We ran DFT (r2SCAN) on a single hydrogen impurity atom in ZnHf4N3 [P6_3/mmc, no. 194] and found that its enthalpy of solution of H substituting for N is 0.05 eV, its E_sol(H_N) at the solubility limit is 0.85 eV and its relaxation volume of H on the N site is -0.1 Å³.